Formula & Space group & Method & Remark & Atomic volume [Å³ per atom] \\
\hline
Zr$_3$Nb$_3$N$_4$O$_6$ & Amm2, #38 & SevenNet-0 (machine-learned potential) & - & 13.9 \\
TaCu$_3$Al$_2$ & P6$_3$/mmc, #194 & EAM (force field) & doubtful: it relaxed to a cell whose proportions differ from the given one's by over 8% & 14.4 \\